Computed values

With r2SCAN+rVV10, we obtain for Ag₃Bi₂GeTe₆ (C2/m) a cell volume per atom of 27.7 Å³ per atom. With r2SCAN meta-GGA, we obtain for Ca8Mg2Al (Imm2) a Mg-site Vzz of -0.66 ×10²¹ V/m², an asymmetry parameter of the electric field gradient at Mg of 0.28, a magnitude of CQ(Mg) of 3.17 MHz, a highest NQR transition frequency for Mg of 0.937 MHz, an Al-site Vzz of -1.35 ×10²¹ V/m² and an asymmetry parameter of the electric field gradient at Al of 0.07. With r2SCAN+rVV10 shifted to the HSE06 gap, we obtain for Al₅CuTe₈ (C2) a calculated absorption onset energy minus bandgap of 0.58 eV, a direct absorption onset at α = 10 μm⁻¹ of 2.92 eV, a direct absorption coefficient at 589 nm of 0.67 per μm and a η_max of an ideal 0.5 μm thick solar cell (direct transitions only) of 14.4 %. With r2SCAN meta-GGA, we obtain for Al (P-62m) an imaginary part of the dielectric constant due to interband transitions at 0.5 eV of 323, an imaginary part of the dielectric constant due to interband transitions at 0.75 eV of 164, an imaginary part of the dielectric constant due to interband transitions at 1 eV of 99, an imaginary part of the dielectric constant due to interband transitions at 1.25 eV of 53, an imaginary part of the dielectric constant due to interband transitions at 1.5 eV of 32 and an imaginary part of the dielectric constant due to interband transitions at 2 eV of 15.